Relaxed structures from a DFT study of Co substituting for Si at the coincidence interface of C54 TiSi2(001) with Ti-terminated TiN(111)

They can include metastable forms and reference structures, such as a clean host or a free molecule. Learned potentials proposed many of the starting structures, and made any amorphous part.

A slab (N57Si84Ti118, net moment 10.5 μB), relaxed in r2SCAN with the first 59 atoms held:
259
Lattice="11.873 4.1324 0 2.3153 12.3972 0 0 0 33.44" pbc="T T F"
N 5.993 2.881 12.629
N 10.833 10.036 12.637
N 9.554 12.662 12.638
N 11.152 15.067 12.637
N 1.489 0.721 12.671
N 3.136 3.07 12.661
N 10.489 5.062 12.72
N 7.623 5.269 12.656
N 4.684 5.479 12.679
N 1.853 5.725 12.714
N 12.097 7.457 12.729
N 9.222 7.666 12.7
N 6.315 7.886 12.724
N 3.45 8.088 12.681
N 7.937 10.29 12.687
N 5.061 10.464 12.736
N 2.166 10.709 12.698
N 12.441 12.46 12.67
N 6.671 12.865 12.661
Ti 6.109 4.567 13.722
Ti 10.93 11.698 13.731
Ti 4.564 2.109 13.843
Ti 7.717 6.919 13.849
Ti 9.324 9.356 13.83
Ti 5.141 12.143 13.834
Ti 1.655 2.391 13.873
Ti 8.968 4.285 13.901
Ti 3.227 4.673 13.916
Ti 4.81 7.104 13.888
Ti 1.941 7.447 13.91
Ti 12.232 9.164 13.885
Ti 3.497 9.743 13.884
Ti 8.077 11.992 13.892
Ti 2.341 12.381 13.874
Ti 12.467 14.15 13.855
Ti 9.672 14.332 13.866
Ti 10.572 6.721 13.986
Ti 6.492 9.552 13.988
Si 6.182 6.657 16.047
Si 10.833 9.557 16.049
Si 13.532 13.508 16.039
Si 8.488 13.602 16.032
Si 1.203 1.204 16.094
Si 3.486 2.709 16.054
Si 8.522 5.519 16.061
Si 8.543 10.79 16.062
Si 3.856 11.013 16.078
Si 10.798 15.091 16.07
Ti 6.071 3.892 16.218
Si 3.765 5.577 16.19
Si 1.316 6.602 16.196
Ti 10.915 12.4 16.217
Ti 1.279 3.96 16.28
Ti 10.782 3.991 16.3
Ti 3.899 8.213 16.301
Ti 8.494 8.15 16.286
Ti 6.212 12.269 16.264
Si 6.184 9.599 16.443
Si 10.831 6.714 16.457
Ti 4.488 2.155 6.504
Ti 1.608 2.373 6.511
Ti 8.991 4.333 6.507
Ti 6.106 4.551 6.503
Ti 3.222 4.767 6.507
Ti 10.603 6.722 6.513
Ti 7.722 6.941 6.51
Ti 4.84 7.161 6.512
Ti 1.958 7.377 6.51
Ti 12.215 9.114 6.511
Ti 9.335 9.328 6.511
Ti 6.455 9.548 6.514
Ti 3.575 9.77 6.515
Ti 10.95 11.723 6.502
Ti 8.069 11.939 6.505
Ti 5.189 12.158 6.512
Ti 2.312 12.38 6.511
Ti 12.569 14.12 6.505
Ti 9.687 14.336 6.499
N 2.988 1.429 7.669
N 7.487 3.607 7.662
N 4.602 3.824 7.663
N 1.723 4.041 7.671
N 11.983 5.781 7.675
N 9.105 5.998 7.674
N 6.219 6.217 7.67
N 3.337 6.436 7.67
N 10.717 8.386 7.674
N 7.835 8.604 7.674
N 4.955 8.823 7.676
N 2.077 9.044 7.673
N 12.332 10.782 7.669
N 9.449 10.995 7.667
N 6.569 11.213 7.671
N 3.691 11.435 7.677
N 11.066 13.393 7.661
N 8.183 13.608 7.662
N 12.685 15.787 7.67
Ti 1.488 0.704 8.904
Ti 5.984 2.88 8.884
Ti 3.102 3.097 8.897
Ti 10.485 5.057 8.91
Ti 7.602 5.276 8.893
Ti 4.717 5.49 8.892
Ti 1.841 5.707 8.904
Ti 12.099 7.447 8.909
Ti 9.216 7.665 8.908
Ti 6.334 7.882 8.91
Ti 3.455 8.1 8.91
Ti 10.832 10.054 8.895
Ti 7.947 10.27 8.903
Ti 5.069 10.488 8.909
Ti 2.19 10.711 8.903
Ti 12.447 12.45 8.89
Ti 9.564 12.664 8.885
Ti 6.682 12.879 8.895
Ti 11.184 15.062 8.893
N 4.486 2.15 10.164
N 1.604 2.374 10.188
N 8.989 4.336 10.173
N 6.1 4.553 10.16
N 3.214 4.766 10.177
N 10.604 6.72 10.19
N 7.723 6.94 10.186
N 4.831 7.161 10.185
N 1.955 7.378 10.178
N 12.216 9.111 10.184
N 9.331 9.321 10.183
N 6.448 9.542 10.194
N 3.571 9.765 10.191
N 10.947 11.72 10.165
N 8.058 11.936 10.171
N 5.184 12.152 10.183
N 12.565 14.125 10.172
N 9.678 14.332 10.156
N 14.18 16.515 10.19
Ti 7.493 3.609 11.426
Ti 4.593 3.826 11.432
Ti 6.208 6.224 11.443
Ti 12.337 10.777 11.444
Ti 9.438 10.984 11.431
Ti 11.062 13.397 11.428
Ti 8.186 13.605 11.437
Ti 2.983 1.427 11.451
Ti 1.724 4.044 11.482
Ti 11.985 5.788 11.489
Ti 9.107 5.996 11.475
Ti 3.337 6.426 11.472
Ti 10.722 8.378 11.473
Ti 7.82 8.6 11.484
Ti 4.952 8.829 11.498
Ti 2.057 9.044 11.457
Ti 6.563 11.204 11.478
Ti 3.681 11.436 11.461
Ti 12.684 15.79 11.473
Ti 4.931 1.941 18.238
Ti 12.07 14.345 18.237
Si 7.369 3.344 18.294
Si 2.59 3.351 18.34
Si 4.872 4.685 18.309
Ti 7.311 6.074 18.319
Si 2.542 8.798 18.338
Ti 9.694 10.209 18.312
Si 2.58 11.59 18.326
Si 12.118 11.603 18.306
Si 4.856 12.963 18.309
Si 9.622 12.952 18.288
Si 9.638 4.721 18.384
Ti 2.557 6.073 18.389
Ti 12.09 6.053 18.427
Si 4.993 7.457 18.404
Si 9.683 7.468 18.428
Si 7.315 8.813 18.421
Si 12.008 8.812 18.391
Ti 4.905 10.231 18.41
Si 7.357 11.561 18.36
Si 4.995 3.319 20.443
Si 9.721 11.627 20.449
Si 7.243 12.961 20.447
Si 12.007 12.967 20.436
Ti 9.652 14.345 20.445
Si 0.164 0.521 20.523
Ti 2.573 1.944 20.486
Si 2.534 4.679 20.499
Si 7.272 4.663 20.471
Ti 4.941 6.047 20.496
Ti 9.694 6.063 20.527
Si 7.336 7.446 20.506
Si 2.59 7.472 20.491
Si 12.093 7.475 20.514
Si 4.907 8.807 20.504
Si 9.661 8.838 20.501
Ti 2.547 10.209 20.483
Ti 7.304 10.221 20.514
Ti 12.067 10.228 20.484
Si 4.959 11.633 20.508
Si 12.07 15.72 20.457
Si 1.353 2.626 22.626
Si 6.114 2.622 22.606
Ti 3.768 3.999 22.605
Ti 8.524 4.009 22.601
Si 1.404 5.388 22.627
Si 6.17 5.383 22.635
Si 8.464 6.744 22.611
Si 3.713 6.752 22.589
Ti 6.12 8.138 22.628
Ti 10.865 8.137 22.625
Si 3.767 9.535 22.597
Si 8.52 9.524 22.607
Si 6.069 10.894 22.637
Si 10.827 10.892 22.575
Ti 3.727 12.28 22.637
Ti 8.484 12.282 22.59
Ti 13.229 12.283 22.602
Si 6.14 13.657 22.602
Si 10.889 13.677 22.558
Si 13.192 15.031 22.629
Si 10.937 5.393 22.651
Si 3.758 2.615 24.733
Si 3.727 5.417 24.721
Si 8.491 5.406 24.735
Ti 3.742 8.139 24.716
Ti 8.479 8.132 24.733
Si 10.875 9.566 24.728
Si 3.759 10.858 24.739
Si 8.474 10.867 24.724
Ti 10.879 12.288 24.699
Si 8.55 13.643 24.74
Si 10.866 15 24.716
Si 1.413 1.275 24.757
Ti 1.366 4.003 24.812
Ti 6.134 3.997 24.826
Ti 10.911 4.014 24.84
Si 1.307 6.761 24.751
Si 6.053 6.76 24.77
Si 10.813 6.773 24.775
Si 6.176 9.531 24.773
Ti 6.117 12.289 24.802
Si 13.305 13.65 24.752
Ti 5.031 1.947 26.829
Si 11.876 8.858 26.847
Si 7.469 11.584 26.841
Si 2.759 3.244 26.886
Si 7.538 3.193 26.86
Si 4.75 4.828 26.863
Si 9.509 4.815 26.875
Ti 7.231 6.048 26.871
Ti 2.477 6.059 26.873
Ti 12.031 6.082 26.854
Si 4.858 7.521 26.93
Si 9.643 7.492 26.93
Si 2.61 8.757 26.921
Si 7.32 8.755 26.909
Ti 4.999 10.219 26.898
Ti 9.669 10.211 26.905
Si 2.738 11.463 26.871
Si 12.015 11.658 26.892
Si 9.732 12.921 26.906
Si 4.754 13.035 26.901
Ti 12.127 14.358 26.859

A slab (CoN57Si83Ti118, net moment 6.1 μB), relaxed in r2SCAN with the first 59 atoms held:
259
Lattice="11.873 4.1324 0 2.3153 12.3972 0 0 0 33.44" pbc="T T F"
N 5.993 2.881 12.629
N 10.833 10.036 12.637
N 9.554 12.662 12.638
N 11.152 15.067 12.637
N 1.489 0.721 12.671
N 3.136 3.07 12.661
N 10.489 5.062 12.72
N 7.623 5.269 12.656
N 4.684 5.479 12.679
N 1.853 5.725 12.714
N 12.097 7.457 12.729
N 9.222 7.666 12.7
N 6.315 7.886 12.724
N 3.45 8.088 12.681
N 7.937 10.29 12.687
N 5.061 10.464 12.736
N 2.166 10.709 12.698
N 12.441 12.46 12.67
N 6.671 12.865 12.661
Ti 6.109 4.567 13.722
Ti 10.93 11.698 13.731
Ti 4.564 2.109 13.843
Ti 7.717 6.919 13.849
Ti 9.324 9.356 13.83
Ti 5.141 12.143 13.834
Ti 1.655 2.391 13.873
Ti 8.968 4.285 13.901
Ti 3.227 4.673 13.916
Ti 4.81 7.104 13.888
Ti 1.941 7.447 13.91
Ti 12.232 9.164 13.885
Ti 3.497 9.743 13.884
Ti 8.077 11.992 13.892
Ti 2.341 12.381 13.874
Ti 12.467 14.15 13.855
Ti 9.672 14.332 13.866
Ti 10.572 6.721 13.986
Ti 6.492 9.552 13.988
Si 6.182 6.657 16.047
Si 10.833 9.557 16.049
Si 13.532 13.508 16.039
Si 8.488 13.602 16.032
Si 1.203 1.204 16.094
Si 3.486 2.709 16.054
Si 8.522 5.519 16.061
Si 8.543 10.79 16.062
Si 3.856 11.013 16.078
Si 10.798 15.091 16.07
Ti 6.071 3.892 16.218
Si 3.765 5.577 16.19
Si 1.316 6.602 16.196
Ti 10.915 12.4 16.217
Ti 1.279 3.96 16.28
Ti 10.782 3.991 16.3
Ti 3.899 8.213 16.301
Ti 8.494 8.15 16.286
Ti 6.212 12.269 16.264
Si 6.184 9.599 16.443
Si 10.831 6.714 16.457
Co 7.965 10.268 4.679
Ti 4.489 2.151 6.503
Ti 1.61 2.37 6.509
Ti 8.99 4.335 6.504
Ti 6.107 4.554 6.502
Ti 3.221 4.767 6.504
Ti 10.601 6.725 6.512
Ti 7.723 6.96 6.497
Ti 4.842 7.164 6.51
Ti 1.954 7.376 6.509
Ti 12.211 9.114 6.509
Ti 9.318 9.341 6.513
Ti 6.475 9.558 6.514
Ti 3.578 9.77 6.514
Ti 10.931 11.713 6.488
Ti 8.068 11.916 6.508
Ti 5.204 12.147 6.5
Ti 2.313 12.378 6.509
Ti 12.566 14.118 6.503
Ti 9.685 14.333 6.497
N 2.988 1.425 7.664
N 7.487 3.608 7.659
N 4.604 3.824 7.659
N 1.722 4.04 7.667
N 11.984 5.78 7.672
N 9.102 6 7.668
N 6.223 6.22 7.665
N 3.336 6.437 7.666
N 10.727 8.379 7.679
N 7.835 8.602 7.694
N 4.944 8.819 7.679
N 2.076 9.044 7.669
N 12.328 10.784 7.663
N 9.45 10.995 7.688
N 6.568 11.213 7.691
N 3.695 11.436 7.671
N 11.065 13.389 7.655
N 8.184 13.62 7.666
N 12.685 15.787 7.666
Ti 1.49 0.702 8.901
Ti 5.985 2.887 8.883
Ti 3.104 3.097 8.895
Ti 10.485 5.056 8.907
Ti 7.603 5.279 8.89
Ti 4.716 5.493 8.89
Ti 1.84 5.705 8.902
Ti 12.104 7.443 8.908
Ti 9.222 7.661 8.91
Ti 6.327 7.88 8.912
Ti 3.449 8.097 8.909
Ti 10.837 10.049 8.897
Ti 7.946 10.269 8.923
Ti 5.063 10.484 8.911
Ti 2.189 10.71 8.9
Ti 12.443 12.449 8.887
Ti 9.564 12.672 8.886
Ti 6.684 12.885 8.896
Ti 11.183 15.063 8.89
N 4.486 2.153 10.164
N 1.606 2.372 10.187
N 8.988 4.337 10.171
N 6.1 4.556 10.159
N 3.214 4.766 10.175
N 10.606 6.718 10.19
N 7.723 6.94 10.184
N 4.828 7.16 10.184
N 1.952 7.377 10.178
N 12.218 9.109 10.184
N 9.334 9.318 10.189
N 6.445 9.54 10.2
N 3.568 9.764 10.191
N 10.946 11.72 10.164
N 8.059 11.94 10.176
N 5.184 12.152 10.181
N 12.564 14.124 10.17
N 9.678 14.335 10.156
N 14.18 16.514 10.187
Ti 7.493 3.609 11.425
Ti 4.593 3.827 11.431
Ti 6.208 6.224 11.442
Ti 12.336 10.778 11.443
Ti 9.438 10.984 11.431
Ti 11.063 13.396 11.428
Ti 8.186 13.606 11.438
Ti 2.983 1.427 11.45
Ti 1.724 4.044 11.481
Ti 11.985 5.787 11.488
Ti 9.107 5.996 11.474
Ti 3.337 6.426 11.471
Ti 10.723 8.378 11.473
Ti 7.82 8.599 11.484
Ti 4.952 8.828 11.498
Ti 2.056 9.044 11.457
Ti 6.562 11.204 11.478
Ti 3.68 11.435 11.46
Ti 12.684 15.79 11.472
Ti 4.93 1.938 18.236
Ti 12.07 14.343 18.236
Si 2.589 3.349 18.339
Si 7.367 3.342 18.294
Si 4.872 4.683 18.308
Ti 7.311 6.076 18.322
Si 2.54 8.794 18.336
Ti 9.693 10.207 18.313
Si 2.579 11.589 18.322
Si 12.117 11.601 18.307
Si 9.621 12.948 18.291
Si 4.855 12.961 18.309
Si 9.638 4.722 18.383
Ti 2.558 6.071 18.387
Ti 12.09 6.053 18.424
Si 4.993 7.459 18.404
Si 9.686 7.473 18.433
Si 7.314 8.814 18.425
Si 12.009 8.81 18.395
Ti 4.902 10.229 18.41
Si 7.356 11.559 18.363
Si 4.995 3.314 20.439
Si 7.24 12.961 20.446
Si 12.008 12.966 20.435
Ti 9.652 14.341 20.448
Si 0.167 0.519 20.514
Ti 2.573 1.943 20.489
Si 2.531 4.68 20.495
Si 7.268 4.664 20.468
Ti 4.936 6.046 20.49
Ti 9.685 6.065 20.53
Si 2.589 7.469 20.487
Si 7.332 7.451 20.517
Si 12.091 7.472 20.514
Si 4.909 8.805 20.509
Si 9.648 8.841 20.515
Ti 2.55 10.205 20.475
Ti 7.308 10.219 20.522
Ti 12.062 10.226 20.489
Si 4.96 11.628 20.51
Si 9.725 11.62 20.456
Si 12.07 15.715 20.451
Si 1.355 2.622 22.631
Si 6.114 2.616 22.604
Ti 3.763 3.995 22.592
Ti 8.524 4.008 22.587
Si 1.398 5.378 22.619
Si 6.168 5.389 22.623
Si 10.932 5.384 22.628
Si 3.715 6.753 22.586
Si 8.466 6.76 22.634
Ti 10.867 8.141 22.626
Ti 6.119 8.15 22.648
Si 3.765 9.54 22.601
Si 6.072 10.901 22.64
Si 10.824 10.893 22.596
Ti 3.726 12.276 22.633
Ti 8.475 12.281 22.582
Ti 13.232 12.277 22.596
Si 6.133 13.649 22.618
Si 10.883 13.658 22.573
Si 13.189 15.012 22.606
Si 8.521 9.55 22.658
Si 3.753 2.63 24.722
Si 3.74 5.405 24.71
Si 8.508 5.383 24.731
Si 1.322 6.75 24.729
Ti 3.74 8.13 24.713
Si 10.822 9.565 24.733
Si 3.731 10.863 24.747
Si 8.428 10.92 24.743
Ti 10.876 12.292 24.745
Si 13.295 13.638 24.743
Si 10.872 15.004 24.691
Si 1.43 1.242 24.767
Ti 1.341 4.011 24.813
Ti 6.14 3.997 24.799
Ti 10.905 4.001 24.787
Si 6.051 6.74 24.756
Si 10.84 6.747 24.751
Ti 8.471 8.112 24.8
Si 6.175 9.565 24.819
Ti 6.122 12.283 24.807
Si 8.516 13.621 24.762
Ti 4.977 1.975 26.829
Si 7.499 3.087 26.809
Si 2.7 3.245 26.84
Si 4.751 4.748 26.837
Ti 7.246 6.02 26.842
Ti 12.084 6.094 26.85
Ti 9.535 10.216 26.842
Si 2.671 11.562 26.843
Si 12.16 11.613 26.849
Ti 12.101 14.339 26.841
Si 9.525 4.728 26.855
Ti 2.51 6.045 26.863
Si 9.783 7.356 26.882
Si 4.935 7.482 26.885
Si 2.593 8.775 26.887
Si 7.183 8.822 26.95
Si 11.819 8.962 26.875
Ti 4.901 10.186 26.905
Si 9.49 12.864 26.879
Si 4.818 12.995 26.881

A slab (CoN57Si83Ti118, net moment 6.6 μB), relaxed in r2SCAN with the first 59 atoms held:
259
Lattice="11.873 4.1324 0 2.3153 12.3972 0 0 0 33.44" pbc="T T F"
N 5.993 2.881 12.629
N 10.833 10.036 12.637
N 9.554 12.662 12.638
N 11.152 15.067 12.637
N 1.489 0.721 12.671
N 3.136 3.07 12.661
N 10.489 5.062 12.72
N 7.623 5.269 12.656
N 4.684 5.479 12.679
N 1.853 5.725 12.714
N 12.097 7.457 12.729
N 9.222 7.666 12.7
N 6.315 7.886 12.724
N 3.45 8.088 12.681
N 7.937 10.29 12.687
N 5.061 10.464 12.736
N 2.166 10.709 12.698
N 12.441 12.46 12.67
N 6.671 12.865 12.661
Ti 6.109 4.567 13.722
Ti 10.93 11.698 13.731
Ti 4.564 2.109 13.843
Ti 7.717 6.919 13.849
Ti 9.324 9.356 13.83
Ti 5.141 12.143 13.834
Ti 1.655 2.391 13.873
Ti 8.968 4.285 13.901
Ti 3.227 4.673 13.916
Ti 4.81 7.104 13.888
Ti 1.941 7.447 13.91
Ti 12.232 9.164 13.885
Ti 3.497 9.743 13.884
Ti 8.077 11.992 13.892
Ti 2.341 12.381 13.874
Ti 12.467 14.15 13.855
Ti 9.672 14.332 13.866
Ti 10.572 6.721 13.986
Ti 6.492 9.552 13.988
Si 6.182 6.657 16.047
Si 10.833 9.557 16.049
Si 13.532 13.508 16.039
Si 8.488 13.602 16.032
Si 1.203 1.204 16.094
Si 3.486 2.709 16.054
Si 8.522 5.519 16.061
Si 8.543 10.79 16.062
Si 3.856 11.013 16.078
Si 10.798 15.091 16.07
Ti 6.071 3.892 16.218
Si 3.765 5.577 16.19
Si 1.316 6.602 16.196
Ti 10.915 12.4 16.217
Ti 1.279 3.96 16.28
Ti 10.782 3.991 16.3
Ti 3.899 8.213 16.301
Ti 8.494 8.15 16.286
Ti 6.212 12.269 16.264
Si 6.184 9.599 16.443
Si 10.831 6.714 16.457
Co 9.439 10.985 4.671
Ti 4.486 2.153 6.507
Ti 1.607 2.373 6.508
Ti 8.99 4.331 6.503
Ti 6.107 4.551 6.498
Ti 3.222 4.766 6.502
Ti 10.601 6.723 6.516
Ti 7.724 6.94 6.513
Ti 4.839 7.161 6.508
Ti 1.957 7.379 6.513
Ti 12.203 9.122 6.498
Ti 9.336 9.347 6.516
Ti 6.469 9.555 6.501
Ti 3.576 9.771 6.512
Ti 10.933 11.714 6.505
Ti 8.085 11.928 6.509
Ti 5.19 12.159 6.515
Ti 2.312 12.379 6.508
Ti 12.569 14.117 6.508
Ti 9.685 14.321 6.486
N 2.987 1.43 7.669
N 7.487 3.603 7.655
N 4.602 3.824 7.66
N 1.719 4.043 7.663
N 11.983 5.781 7.674
N 9.105 5.997 7.673
N 6.219 6.216 7.667
N 3.338 6.436 7.667
N 10.725 8.383 7.675
N 7.827 8.601 7.675
N 4.958 8.825 7.668
N 2.077 9.045 7.672
N 12.338 10.776 7.669
N 9.449 10.995 7.722
N 6.562 11.207 7.672
N 3.691 11.435 7.676
N 11.065 13.401 7.662
N 8.185 13.616 7.663
N 12.685 15.787 7.668
Ti 1.489 0.703 8.904
Ti 5.986 2.882 8.88
Ti 3.103 3.096 8.895
Ti 10.485 5.058 8.91
Ti 7.602 5.277 8.89
Ti 4.717 5.49 8.892
Ti 1.842 5.705 8.899
Ti 12.102 7.446 8.905
Ti 9.216 7.667 8.907
Ti 6.331 7.881 8.906
Ti 3.454 8.099 8.908
Ti 10.844 10.046 8.906
Ti 7.934 10.264 8.915
Ti 5.067 10.485 8.905
Ti 2.188 10.71 8.903
Ti 12.444 12.448 8.889
Ti 9.566 12.678 8.896
Ti 6.684 12.877 8.894
Ti 11.183 15.064 8.889
N 4.486 2.151 10.162
N 1.605 2.374 10.187
N 8.989 4.337 10.173
N 6.1 4.554 10.159
N 3.216 4.766 10.176
N 10.604 6.72 10.189
N 7.722 6.939 10.184
N 4.83 7.16 10.184
N 1.955 7.378 10.177
N 12.22 9.108 10.186
N 9.33 9.319 10.186
N 6.444 9.539 10.196
N 3.569 9.765 10.19
N 10.948 11.721 10.168
N 8.057 11.937 10.174
N 5.184 12.152 10.182
N 12.565 14.125 10.171
N 9.678 14.337 10.158
N 14.18 16.515 10.189
Ti 7.493 3.609 11.424
Ti 4.593 3.827 11.431
Ti 6.207 6.224 11.442
Ti 12.338 10.778 11.444
Ti 9.438 10.984 11.431
Ti 11.063 13.397 11.429
Ti 8.184 13.605 11.438
Ti 2.983 1.428 11.45
Ti 1.724 4.044 11.48
Ti 11.986 5.787 11.489
Ti 9.107 5.996 11.474
Ti 3.337 6.426 11.472
Ti 10.722 8.377 11.473
Ti 7.82 8.598 11.485
Ti 4.953 8.828 11.497
Ti 2.057 9.044 11.457
Ti 6.562 11.204 11.479
Ti 3.68 11.435 11.461
Ti 12.684 15.791 11.473
Ti 4.93 1.939 18.236
Ti 12.071 14.343 18.236
Si 2.59 3.349 18.339
Si 7.368 3.342 18.293
Si 4.872 4.683 18.308
Ti 7.311 6.076 18.322
Si 2.541 8.794 18.336
Ti 9.694 10.207 18.313
Si 2.579 11.589 18.322
Si 12.118 11.601 18.307
Si 9.621 12.948 18.291
Si 4.855 12.961 18.309
Si 9.639 4.723 18.383
Ti 2.558 6.072 18.387
Ti 12.09 6.054 18.424
Si 4.993 7.459 18.404
Si 9.686 7.473 18.433
Si 7.315 8.814 18.425
Si 12.009 8.81 18.395
Ti 4.903 10.23 18.41
Si 7.356 11.559 18.363
Si 4.995 3.315 20.439
Si 7.24 12.962 20.447
Si 12.008 12.966 20.435
Ti 9.653 14.342 20.447
Si 0.167 0.519 20.514
Ti 2.573 1.943 20.489
Si 2.531 4.68 20.495
Si 7.268 4.664 20.468
Ti 4.936 6.046 20.491
Ti 9.685 6.066 20.53
Si 2.59 7.47 20.487
Si 7.333 7.452 20.517
Si 12.091 7.472 20.514
Si 4.909 8.806 20.509
Si 9.649 8.841 20.515
Ti 2.551 10.205 20.475
Ti 7.309 10.219 20.522
Ti 12.062 10.227 20.489
Si 4.961 11.629 20.51
Si 9.725 11.621 20.455
Si 12.07 15.716 20.451
Si 1.355 2.623 22.632
Si 6.114 2.616 22.605
Ti 3.764 3.995 22.592
Ti 8.525 4.009 22.587
Si 1.399 5.379 22.619
Si 6.169 5.39 22.623
Si 10.933 5.385 22.628
Si 3.716 6.753 22.586
Si 8.466 6.761 22.634
Ti 10.868 8.142 22.626
Ti 6.12 8.15 22.648
Si 3.766 9.541 22.601
Si 6.073 10.901 22.64
Si 10.825 10.894 22.595
Ti 3.727 12.277 22.633
Ti 8.476 12.281 22.582
Ti 13.233 12.277 22.596
Si 6.134 13.65 22.618
Si 10.883 13.658 22.573
Si 13.19 15.013 22.606
Si 8.522 9.55 22.658
Si 3.755 2.63 24.723
Si 3.74 5.405 24.71
Si 8.509 5.383 24.731
Si 1.322 6.751 24.73
Ti 3.74 8.13 24.713
Si 10.822 9.565 24.732
Si 3.731 10.863 24.747
Si 8.428 10.92 24.742
Ti 10.877 12.292 24.743
Si 13.296 13.639 24.743
Si 10.873 15.005 24.691
Si 1.431 1.243 24.767
Ti 1.342 4.012 24.813
Ti 6.141 3.998 24.8
Ti 10.906 4.002 24.787
Si 6.052 6.741 24.755
Si 10.841 6.748 24.751
Ti 8.471 8.112 24.8
Si 6.174 9.566 24.819
Ti 6.123 12.284 24.807
Si 8.518 13.621 24.762
Ti 4.98 1.975 26.828
Si 7.501 3.089 26.808
Si 2.703 3.244 26.841
Si 4.752 4.75 26.837
Ti 7.247 6.022 26.842
Ti 12.086 6.096 26.849
Ti 9.534 10.218 26.84
Si 2.672 11.566 26.843
Si 12.158 11.616 26.849
Ti 12.102 14.34 26.841
Si 9.528 4.73 26.855
Ti 2.509 6.045 26.863
Si 9.786 7.358 26.882
Si 4.937 7.482 26.885
Si 2.591 8.775 26.887
Si 7.183 8.826 26.948
Si 11.819 8.965 26.875
Ti 4.9 10.187 26.905
Si 9.499 12.868 26.881
Si 4.819 12.997 26.881
